| formula | system | theory | remark | result |
|---|---|---|---|---|
| bare a-Al2O3 | one impact of a neutral 25 eV Ar atom, normal incidence, impact parameters 0.79 Å to O (0.6 Å deep) and 0.88 Å to Al (1.2 Å deep), slab at 0 K, depth measured from the topmost host atom, positive inward | r²SCAN molecular dynamics | one trajectory, not a mean; a learned potential made the glass | nearest-neighbor distance of the projectile at t = 56.5 fs 2.75 Å; nearest-neighbor distance of the projectile at t = 78 fs 2.82 Å; nearest-neighbor distance of the projectile at t = 99.2 fs 3.14 Å; nearest-neighbor distance of the projectile at t = 122.4 fs 3.23 Å; nearest-neighbor distance of the projectile at t = 143.9 fs 3.32 Å; nearest-neighbor distance of the projectile at t = 167 fs 3.70 Å |
| α-quartz SiO2(0001) with 9.7 geminal silanols per nm², after 9.7 exchanges per nm² of OH for Cl | one impact of a neutral 25 eV Ar atom, incident along the normal, aimed at a point 0.1 Å from the highest Si atom, on a line that passes 1.31 Å from Cl 1.5 Å above the top and 0.10 Å from Si at the top, slab at 0 K, depths below the host's highest atom, negative above it | r²SCAN molecular dynamics | one trajectory, not a mean | nearest-neighbor distance of the projectile at t = 36.6 fs 1.97 Å; nearest-neighbor distance of the projectile at t = 50.6 fs 2.14 Å; nearest-neighbor distance of the projectile at t = 65.7 fs 2.30 Å; nearest-neighbor distance of the projectile at t = 83.2 fs 2.59 Å; nearest-neighbor distance of the projectile at t = 101.2 fs 3.41 Å |
| rearranged form of amorphous Si3N4 with F and NH | one impact of a neutral 25 eV Br atom, incident along the normal, aimed at a point 0.1 Å from the highest Si atom, on a line that passes 0.69 Å from F 0.6 Å above the top and 0.10 Å from Si 0.8 Å below the top, slab at 0 K, depths below the host's highest atom, negative above it | r²SCAN molecular dynamics | one trajectory, not a mean; a learned potential made the glass | nearest-neighbor distance of the projectile at t = 1.2 fs 3.40 Å; nearest-neighbor distance of the projectile at t = 9.3 fs 2.78 Å; nearest-neighbor distance of the projectile at t = 17.4 fs 2.18 Å; nearest-neighbor distance of the projectile at t = 25.5 fs 1.71 Å; nearest-neighbor distance of the projectile at t = 29.2 fs 1.65 Å; nearest-neighbor distance of the projectile at t = 35.3 fs 1.83 Å |